InGa2Sn (space group P4/nmm, No. 129) was studied in HSE06 (remark: doubtful), where its density of states within about 0.4 eV of the Fermi level equals 0.460 states/eV per atom. Ba_i[0] in Ba4NiSbO8 (space group Cmmm, No. 65) (28-atom host supercell, chemical potentials taken from the elemental phases) was studied in PBEsol, where its formation energy equals 1.7 eV. Cs3RbMg4P4 (space group I4mm, No. 107) was studied in r2SCAN, where its formation energy equals -0.8 eV per atom. The (111) surface of Co6BSn2 (space group Fm-3m) (12.9 Å film) was studied in r2SCAN, where its mean distance to the nearest neighbour equals 2.111 Å, its distance between the film's outermost nuclei equals 11.74 Å and its shortest distance between two atoms equals 1.939 Å. The (110) surface of Pd2B (space group Pnnm) (10.4 Å film) was studied in PBEsol, where its density of states within about 0.2 eV of the Fermi level equals 0.283 states/eV per atom. Experimentally, Ti2Ni (Fd-3m) has a formation enthalpy of -83.68 kJ/mol (298 K). Ti2Ni (space group I4/mcm, No. 140) was studied in BEEF-vdW (remark: doubtful: it includes the strain energy of another functional's geometry), where its formation energy equals -0.2 eV per atom. Mn2VB4 (space group P1) was studied in PBEsol, where its net magnetic moment equals 0.3 μB per atom. Vanadium replacing Ni in Ni2In3 (space group P-3m1, No. 164) (1 out of 12) was studied in r2SCAN, where its density of states within about 0.4 eV of the Fermi level equals 0.381 states/eV per atom, its spin polarisation near the Fermi level equals 7.25 % and its largest spin moment on one atom equals 2.547 μB. Cd6Hg12Zn3Te19I2 (space group P1, No. 1) (distant dopant pair) was studied in HSE06, where its computed gap between filled and empty levels equals 0.000 eV. Within r²SCAN+SOC, the (010) facet of Sr2YSbO6 (space group P21/c, No. 14) (thickness t = 11.7 Å) is found to have an ionization potential of 5.9 eV. Ag_Pb (site 1 of 2) in Pb2ZrNbO6 (space group R3m, No. 160) (1 out of 8) was studied in PBEsol (remark: doubtful), where its substitution energy equals 0.4 eV. The (010) facet of Ba2SbSnP (space group P21/m, No. 11) (thickness t = 9.2 Å) was studied in HSEsol, where its computed smallest direct gap equals 1.390 eV.